First-principles data

The (010) surface of Mg10P4N13F in Cm was studied in DD-RSH-CAM, as a correction to r²SCAN+rVV10 (remark: from the mean of two faces 1.4 eV apart), where its ionisation energy by DD-RSH-CAM at the most stable face equals 5.33 eV and its electron affinity by DD-RSH-CAM equals 0.41 eV. The (010) surface of aluminum selenide (Al₂Se₃) in Cc was studied in DD-RSH-CAM, as a correction to r²SCAN, where its ionisation energy by DD-RSH-CAM at the most stable face equals 6.59 eV and its electron affinity by DD-RSH-CAM equals 3.01 eV.